First-principles data

1. Sc6Hf3Zr (P21/m): r2SCAN N(EF) with SOC 1.09 per eV per atom, cohesive energy with SOC 4.71 eV per atom
2. intermetallic Sr2AuAl3 (Fmmm, orthorhombic): r2SCAN N(EF) with SOC 0.56 per eV per atom
3. intermetallic TiNbAuGa (Pmmm, orthorhombic): r2SCAN N(EF) with SOC 0.56 per eV per atom
4. LaAuAs (P63/mmc): r2SCAN N(EF) with SOC 0.09 per eV per atom
5. hafnium tantalum boride (HfTa4B6) (Cmmm, orthorhombic): r2SCAN N(EF) with SOC 0.14 per eV per atom, cohesive energy with SOC 7.58 eV per atom
6. Sc3CuSn3 (C2/m): r2SCAN N(EF) with SOC 0.58 per eV per atom
7. Ag2AuGeSe4 (I-4, tetragonal): r2SCAN+rVV10 N(EF) with SOC 0.73 per eV per atom
8. intermetallic V12IrGa3 (Pmmm, orthorhombic): r2SCAN N(EF) with SOC 1.07 per eV per atom